{"formula": "clean (100) facet of the cubic polymorph of TaN (distorted structure)", "case": "surface Ta atom (bonded to 5 N, and to N of the adsorbate; 0.5 Å below the adsorbate-free surface's top heavy atom) beside reacted SiMe3(NMe2) (split into C3H9Si (on N) and C2H6N (on Ta)), at a coverage of 0.65/nm²", "xc": "PBEsol ΔSCF on r2SCAN+rVV10 geometries", "remark": "its lab check passed, but had no case like this; the thin slab distorts; the surface is metastable, as it has a lower form; the slab is probably too thin, so it may be 0.4 eV off; its calibration, in a metal, may not carry over; other products may be lower", "Ta 4f7/2 XPS peak position on a Fermi-referenced binding-energy scale calibrated with one measured line [eV]": 23.67}